First-principles data

monoclinic Pb3TiO5 in No. 4 by DSH => calculated maximum bandgap in the neighbourhood of the Fermi energy 4.122 eV, calculated HOMO-LUMO gap 4.122 eV
trigonal ZrPtS2Se2 in No. 164, arsenic replacing selenium, 1 in every 8 substituted by SevenNet-0 (machine-learned potential) (remark: doubtful: it includes the strain energy of another functional's geometry) => substitutional energy 0.42 eV
orthorhombic FrPbBi in No. 44 by HSE12 => calculated Eg 0.99 eV
tetragonal AgSO4 in No. 82, nitrogen replacing oxygen, 1 in every 16 substituted by PBEsol => substitutional energy 3.31 eV
orthorhombic WAlO4 in No. 65, boron replacing oxygen (next to 1 Al and 2 W), B doping level: 25% by LDA => density of states N(E) averaged over approximately EF ± 0.4 eV 0.353 states/eV per atom
trigonal LiCrSe2(11-20) in No. 164, 10.9 Å thick layer by r2SCAN => calculated Eg 0.37 eV
orthorhombic Ti6TaIn5 in No. 65 by PBEsol => compression modulus 114 GPa
tetragonal SnGe4S3Te2 in No. 107 by r2SCAN => a 4.068 Å, c lattice constant 29.64 Å, density 5.149 g cm⁻³, ⟨dNN⟩ 2.590 Å, mean S NN distance 2.415 Å
monoclinic Ba3IrO6 in No. 12 by revTPSS => highest spin magnetic moment among all atomic sites 1.595 μ_B
Ge8S3SeTe4 in Cm, Sb substituting for Ge (site 6 of 8), 6.25% Sb by HSE06 => calculated HOMO-LUMO gap 0.000 eV
rhombohedral Ti2Ni3Cu3(10-10) in No. 155, 5.9 Å thick layer by LDA => calculated Eg 0.00 eV
tetragonal Ag8Ga in No. 139 by r2SCAN => formation energy per atom 0.00 eV/atom